NiAgAl3 [P3m1], neutral Ag_Ni defect, 45-atom supercell
functional: r2SCAN meta-GGA
average outward relaxation of the first-neighbor shell around the defect: 0.086 Å
greatest distance moved by any host atom: 0.128 Å

Cs2CuMnCl6 [I4/mmm], neutral H_i defect, 30-atom supercell, elemental reference states
functional: r2SCAN+rVV10
remark: doubtful
energy of formation: 0.5 eV

Rh2CuGe [Fm-3m], neutral N_i defect, 32-atom supercell, elemental reference states
functional: DFT-LDA
remark: doubtful: it includes the strain energy of another functional's geometry
energy of formation: 1.9 eV

Co [P6/mmm], (0001) surface, 4.0 Å film
functional: PBEsol+SOC
density of electronic states g(E) within roughly 0.2 eV on either side of the Fermi level: 1.406 states/eV per atom
largest atomic spin magnetic moment: 1.821 μB
maximum on-site orbital magnetic moment (absolute value): 0.111 μB

PtPdAgGa [P4mm], Sn_Ga defect, substituted fraction x = 1/8
functional: r2SCAN meta-GGA
lattice parameter along the a axis: 2.946 Å
lattice parameter c: 7.154 Å
mean distance between the dopant and its 12 nearest neighbours: 2.772 Å
per-atom volume change ΔV/V0: 1.542 %

barium metavanadate (BaV2O6) [C2/m], neutral Vac_O defect (site 3 of 3), 27-atom supercell
functional: DFT (PBEsol)
total magnetic moment per cell: 2 μB
largest atomic spin magnetic moment: 0.885 μB

molybdenum phosphide (MoP) [P3m1], Bi_Mo defect, substituted fraction x = 1/18
functional: DFT (PBEsol)
substitution energy E_sub: 5.9 eV

CaHfIrGa [F-43m]
functional: DFT (PBEsol)
directional harmonic mean hole mass ⟨1/mh*⟩⁻¹: 0.561 m0
GH: 58.52 GPa
Young's modulus (Voigt–Reuss–Hill average): 153.3 GPa
stiffness matrix element C11: 189.2 GPa
stiffness matrix element C12: 107.1 GPa
stiffness matrix element C44: 74.25 GPa

Sr2SeBr2, isolated sheet
functional: TASK
E_vac − E_CBM: 2.0 eV

Ca3SiS [Imma]
functional: DFT (PBEsol)
heat of formation: -1.0 eV/atom

Sc3BiTe2 [Immm]
functional: DFT (PBEsol)
lowest optical phonon frequency at Γ (imaginary shown as negative): 37.88 cm^-1

aluminum niobate (AlNbO4) [C2/c], (010) face, slab thickness = 15.1 Å
functional: DFT (PBEsol)
ionization potential (IP): 7.0 eV

GeAl2O4 [Ama2], neutral Ge_i defect, 42-atom supercell, elemental reference states
functional: DFT (PBEsol)
energy of formation: 3.6 eV

Pt2AuSn4, (0001)-oriented film, approximately 9 Å thick, indexed in the ordered unit cell, with Al on the outermost Sn sites
functional: MVS
remark: doubtful
density of electronic states g(E) within roughly 0.2 eV on either side of the Fermi level: 0.481 states/eV per atom

Sr2PbO4-type cadmium stannate
functional: TPSS
calculated largest energy gap near the Fermi level: 0.666 eV
calculated highest occupied to lowest unoccupied eigenvalue gap: 0.666 eV

IrGaO4 [I41md]
functional: DFT-LDA
density of electronic states g(E) within roughly 0.4 eV on either side of the Fermi level: 0.379 states/eV per atom

LaCoAl [Pbcm], Rh_Co defect, substituted fraction x = 1/8
functional: r2SCAN meta-GGA
substitution energy E_sub: -1.7 eV

Cs2NaYbCl6 [Fm-3m], Sr substituting for Na, 1 in 4
functional: MGGAC
density of electronic states g(E) within roughly 0.4 eV on either side of the Fermi level: 0.464 states/eV per atom

V5MoRu2C2N2 [C2]
functional: DFT (PBEsol)
density of electronic states g(E) within roughly 0.4 eV on either side of the Fermi level: 0.673 states/eV per atom
ΔE_mix vs. Imm2 Mo3RuCN and Imm2 V3RuCN: -1.991 meV per atom

CaNd2Ni4Ga2 [C2/m]
functional: MACE-MPA-0 (machine-learned potential)
heat of formation: -0.5 eV/atom

AsTe2 [P-3m1]
functional: PET-OMat-S (machine-learned potential)
atomic volume: 28 Å^3/atom

RuNiGaAl [Pmmm]
functional: DFT (PBEsol)
K0: 202 GPa

CsBeCl3 [C2/m]
functional: PBEsol+D3(BJ)
remark: doubtful
directional harmonic mean hole mass ⟨1/mh*⟩⁻¹: 4.441 m0

CsThS2F [P21/m]
functional: HSE06 hybrid DFT
calculated VBM–CBM gap: 4.0 eV